Boltzmann equation in r²SCAN predicts that Zr₃PbCa₂O₉ in #62 (temperature: 300) has an average κ_L at room temperature (BTE, r2SCAN) of 1.68 W/m·K, a minimum over directions of the lattice thermal conductivity κ_l at room temperature from r2SCAN Boltzmann transport of 1.57 W/m·K, a max-to-min anisotropy ratio of the phonon thermal conductivity at room temperature from r²SCAN BTE calculations of 1.19, a r2SCAN average phonon linewidth-to-frequency ratio at room temperature of 4.4 % and an off-diagonal share of κ_lat at room temperature with the r2SCAN meta-GGA of 49 %.